- Ga₄BNP₄ in Cm, #8: DFT-r2SCAN average volume per atom 16.4 Å³/atom
- ZnPb3Se4 in Pm-3m: DFT-r2SCAN average volume per atom 27.2 Å³/atom
- Sr₁₂Si₃GeO₄ in Pm, #6: DFT-r2SCAN average volume per atom 25.8 Å³/atom
- Sc₈FeRu₃Pd₄ in I4/mmm, #139: DFT-PBEsol average volume per atom 16.4 Å³/atom
- RbWCl₆ in R3̄m, #166: SevenNet-0 (machine-learned potential) (remark: doubtful: it relaxed to a cell whose proportions differ from the given one's by over 8%) average volume per atom 32.3 Å³/atom
- Pt9Li2Ag in P-3m1: DFT-PBEsol average volume per atom 14.5 Å³/atom
- As₂SeSBr₂ in Pm, #6: BEEF-vdW average volume per atom 29.1 Å³/atom
- BaSr₂AlO in P4/mmm, #123: r²SCAN+rVV10 average volume per atom 28.8 Å³/atom
- TaMo₂Si₄ in Amm2, #38: DFT-r2SCAN average volume per atom 14.1 Å³/atom
- TaCo2Al in Fm-3m: EAM (force field) average volume per atom 13.7 Å³/atom
- MoPt in Pmma, #51: MEAM (force field) average volume per atom 14.8 Å³/atom
- Ca₆SSe₃Te₂ in C2/m, #12: SG4 average volume per atom 26.8 Å³/atom